ωB97M-V//r2SCAN+rVV10 predicts that tris(dimethylamino)silane adsorbed on a full inhibitor layer of (dimethylamino)trimethylsilane (bound by SiMe3(NMe2) + H* → SiC3H9* + C2H7N; 0.7 per nm²) on methylated amorphous SiO2 (a model of SiOCH), with 2.8 Si-CH3 and 1.4 OH per nm² (1.45 nm² cell) (remark: not checked against measurements; one patch of a glass that a learned potential made; the slab may have a lower form) has a molecular adsorption energy (negative if bound) of -0.84 eV.
r2SCAN+rVV10 gives GaCl3 adsorbed on a full inhibitor layer of (dimethylamino)trimethylsilane (bound by SiMe3(NMe2) + H* → SiC3H9* + C2H7N; 2.5 per nm²) on a-HfO<sub>2</sub> with a surface OH coverage of 6.7 per nm² (cell footprint 1.19 nm²) (remark: not checked against measurements; one patch of a glass that a learned potential made) a molecular adsorption energy (negative if bound) of -1.94 eV.
rev-vdW-DF2//r2SCAN+rVV10 predicts that MoO2Cl2 adsorbed on a full inhibitor layer of butanoic acid (bound by nPrCOOH → C4H7O2* + ½ H2; 5.6 per nm²) on bare TiN(100) (1.78 nm² cell) (remark: not checked against measurements; the adsorbed precursor is ionized, so this holds only at about one per cell) has a molecular adsorption energy (negative if bound) of -0.60 eV.
r2SCAN+rVV10 predicts that tricarbonyl(1,3-cyclohexadiene)ruthenium adsorbed on a full inhibitor layer of pyridine (bound by pyridine → C5H4N* + ½ H2; 4.7 per nm²), less one molecule per cell, on bare copper(111) (cell footprint 1.48 nm²) (remark: not checked against measurements) has a molecular adsorption energy (negative if bound) of -0.67 eV.